Calculated properties

Formula	System	Method	Remark	log10 k_fwd (k_fwd in s⁻¹, adsorbed reactant) at 250 °C
OH-terminated amorphous SiO2 (4.1 OH nm⁻²)	reaction O-[C4H12NSi]* + HfI4 → O-HfI3* + [C4H12NSi]I at a full inhibitor layer of bis(dimethylamino)dimethylsilane (bound by SiMe2(NMe2)2 + H* → SiC4H12N* + C2H7N; 2.1 per nm²), surface cell area 1.45 nm², p = 10 Pa	transition-state theory on HSE06-D3(BJ)//r2SCAN+rVV10	not checked against measurements; one patch of a glass that a learned potential made; the slab has a lower form; with estimated vibrations	-3.5
amorphous Si3N4 with 4.3 NH2 and 4.3 NH per nm²	reaction N-H* + HfCp2Cl2 → N-Hf(C5H5)2Cl* + HCl (HfCp2Cl2 = dichlorobis(cyclopentadienyl)hafnium) at a full inhibitor layer of acetic acid (bound by AcOH + NH2* → C2H3O2* + NH3; 4.3 per nm²), less one molecule per cell,, 1.16 nm² cell, gas at 10 Pa	transition-state theory on rev-vdW-DF2//r2SCAN+rVV10	not checked against measurements; its edge-sharing tetrahedra may be unusually reactive; one patch of a glass that a learned potential made; the slab has a lower form; with estimated vibrations	-17.5